## Al(CH₃)₃* → Al(CH₃)₂* + CH₃* on the (110) face of NiAl, Al/Ni-terminated, with 3.7 Cp nm⁻² preadsorbed, 1.64 nm² surface supercell
rev-vdW-DF2 results
remark: this method missed its lab check on clean surfaces' barriers; an adsorbed state may be short-lived; the barrier may be too high, as the path starts above the reactants' lowest state; the saddle has no imaginary mode on a rigid slab; the saddle is mainly another motion than the bond's breaking
reverse activation barrier from the separately adsorbed products: 0.93 eV

## surface step H₂* + F* → HF* + H* on an Ru(0001) slab carrying 11.8 preadsorbed F atoms per nm², 1.02 nm² surface supercell
RPBE//rev-vdW-DF2 results
remark: an adsorbed state may be short-lived
reverse activation barrier from the separately adsorbed products: 2.13 eV